Calculations on gaseous In(OH2)⁺ (singlet, cation of: aquaindium) with ωB97X-D3(BJ) yield a zero-point energy of 0.637 eV.